Formula  Symmetry  Functional  Mean Ba-site bond distance (CN = 6) [Å]
BaAuO2  C2/m  r2SCAN meta-GGA  2.730
Ba5Te3SSe  Cm  HSE06 hybrid DFT  3.421
BaTaNbO6  Cm  r2SCAN meta-GGA  2.669
Ba2SiS4  P21/m  HSE06 hybrid DFT  3.244
BaMg2Zn2  C2/m  DFT (PBEsol)  3.393
Ba2Nb2O7  C2/m  DFT (PBEsol)  2.646
Ba6SeTe3S2  C2  DFT (PBEsol)  3.343
BaNb2O6  C2/m  HSE06 hybrid DFT  2.661
NaAuBaSe2  P2/c  r2SCAN meta-GGA  3.305